second transition state in the aqueous cleavage of the Si-C bond of Si(OH)F2-CH2SiH3 (a cluster model of SiC or SiCO) by HF, 3 further explicit waters, etchant at 1 mol/L, associative path; at this point: Si-C breaks and H transfer
functional: B3LYP-D4/C-PCM
silicon–carbon separation along the bond to the leaving group: 2.025 Å
imaginary frequency magnitude: 1228 cm^-1

cleavage of hydrogen from surface-bound AlH2F, with AlHF and H both staying adsorbed, on Al3Ti(110) terminated by aluminum
functional: harmonic transition-state theory on RPBE//rev-vdW-DF2
lg(k_fwd/s⁻¹) at 200 °C: 9.7
lg(k_fwd/s⁻¹) at 300 °C: 10.4
lg(k_fwd/s⁻¹) at 400 °C: 10.8
log10 of the reverse rate constant in s⁻¹ at 300 °C, per site at unit coverages: 11.0
log10 of the reactive sticking coefficient at 300 °C: 0.0

aqueous conversion of [InCl4(H2O)2]⁻ (distorted octahedral, singlet) to [InCl4]⁻ (tetrahedral, singlet), water gained or lost referenced to the liquid
functional: ωB97M-V/SMD//B3LYP-D4 with no outer waters
remark: not checked against measurements
standard Gibbs energy difference (products − reactants) at 25 °C: -12.0 kJ/mol

alpha-quartz O2Si (P3_221), F-N pair (F_{i}–N_{O}), charge state -1, total spin 1/2, approximate point group C1
functional: HSE06 hybrid DFT
net unpaired spin on all fluorine atoms combined: 0.08 electrons
net unpaired spin on all nitrogen atoms combined: 0.85 electrons
net unpaired spin on all oxygen atoms combined: 0.06 electrons
net unpaired spin on all silicon atoms combined: 0.02 electrons

CSi (P6_3mc), 4H structure, compressive strain applied along [10-10], other strain components free to relax
functional: r2SCAN meta-GGA
σ_true (compression positive) at compressive strain ε = 12%: 63.3 GPa
σ_true (compression positive) at compressive strain ε = 14%: 72.0 GPa
σ_true (compression positive) at compressive strain ε = 16%: 76.7 GPa
σ_true (compression positive) at compressive strain ε = 16.6%: 77.7 GPa
σ_true (compression positive) at compressive strain ε = 17.3%: 77.8 GPa
σ_true (compression positive) at compressive strain ε = 18%: 77.4 GPa

surface-hydroxylated α-Al2O3(0001) with bridge-bonded OH at an areal density of 15.3 nm⁻², band of the O-H stretch of hydrogen-bonded OH bonded to two Al (one mode per cell) at the reacting site before the step O-H* + SiMe3Cl → O-SiMe3* + HCl, 1.4 nm² per periodic cell
functional: r2SCAN+rVV10
remark: not checked against measurements
IR intensity per cell from the dynamic dipole normal to the surface: 0.3 km/mol

polar orthorhombic (Pca21) Hf0.5Zr0.5O2 with Sc on 6.25% of the cation sites and compensating vacancies on 1.56% of the O sites, (001) film at +2% biaxial strain, one quasi-random Hf15Zr15Sc2O63 cell, uniform polarization reversal with oxygen crossing the cation planes, through Pbcm
functional: DFT (PBEsol)
remark: not checked against measurements
ferroelectric switching barrier: 153.6 meV per formula unit
total energy change on polarization reversal with the dopant configuration frozen: 2.6 meV per formula unit
Ps = ΔP/2 along the c axis: 68.9 μC cm⁻²

reaction HF + GeH(GeH3)2(SiH3) → GeHF(GeH3)(SiH3) + GeH4 in aqueous solution, non-ionized species at 1 mol·L⁻¹ in pure water, solvent not modeled explicitly
functional: ωB97M-V/SMD//B3LYP-D4
remark: checked against only a few measurements; the continuum hydrates HF too weakly
reaction Gibbs energy ΔrG at 25 °C: -14.7 kJ/mol
ΔE_elec of reaction: -3.1 kJ/mol

amorphous oxide of In and Zn in the atomic ratio 2:1, In atom (neighbours O at 2.08, 2.08, 2.09 and 2.16 Å; nearest metal In at 3.17 Å; 2.12 Å from the defect) at an O vacancy (charge +1; the missing O was bonded to 3 In; nearest metals In at 1.9 Å, In at 2.1 Å, In at 2.2 Å, Zn at 3.5 Å and Zn at 3.6 Å)
functional: HSE06 on r2SCAN geometries
remark: not checked against measurements; a learned potential made the glass; the structure isn't a minimum in HSE06; it may ionize in a larger cell; this method's Ga and In couplings were 30 to 70% too small in two measured radicals; the isotropic part lacks core polarization; this form is never the stable one in HSE06
¹¹⁵In hyperfine tensor average (Axx + Ayy + Azz)/3: 565 MHz
¹¹⁵In hyperfine interaction along the principal axis of weakest coupling: 546 MHz
second-strongest principal hyperfine coupling to the indium-115 nucleus: 547 MHz
strongest principal hyperfine coupling to the indium-115 nucleus: 602 MHz

clean TiN (100) facet, reaction RuO4 → RuO3* + O* at a full inhibitor layer of benzotriazole (bound by benzotriazole → C6H4N3* + ½ H2; 5.0 per nm²), A = 1.78 nm², P = 10 Pa
functional: transition-state theory on rev-vdW-DF2//r2SCAN+rVV10
remark: not checked against measurements; from a constrained structure, not a true saddle; the adsorbed precursor is ionized, so this holds only at about one per cell; the final products' energy is unknown; the top may be a constrained point on the way into the layer; with estimated vibrations
common logarithm of the net per-site reaction rate in s⁻¹ at 150 °C, competition from other reactions ignored: -30.3
common logarithm of the net per-site reaction rate in s⁻¹ at 250 °C, competition from other reactions ignored: -24.4
common logarithm of the net per-site reaction rate in s⁻¹ at 350 °C, competition from other reactions ignored: -20.3

an O vacancy near the interface of Al2O3 on 4H-SiC(0001), 2.2 Å into the amorphous Al2O3 from interface 2, the C face, (000-1), of 4H-SiC against Al2O3, at a site bonded to 3 Al
functional: r2SCAN meta-GGA
remark: one site in one model; includes a wider rearrangement of the stack; not converged with the cell's size; a lower structure may be missing; the same calculation in HSE06 missed its lab check
+2/0 trap level above the valence band edge of 4H-SiC: 1.33 eV

hydroxylated monoclinic HfO2(-111) slab carrying 2.3 bridging and 2.3 terminal OH groups per square nanometer, gain peak (mostly the antisymmetric C-H stretch of CH3 bonded to Si) in the infrared difference spectrum (after less before, reacting groups only, field normal to the surface, 20 cm-1 line width) of the step O-H* + SiMe2(NMe2)2 → O-SiMe2(NMe2)* + HNMe2, 1.3 nm² per periodic cell
functional: r2SCAN+rVV10
remark: such values missed their lab check in r2SCAN+rVV10; the product may have lower forms
ω_harm: 3086 cm^-1